Hg2SSe (space group R-3m) by SCAN -> calculated E_gap 0.00 eV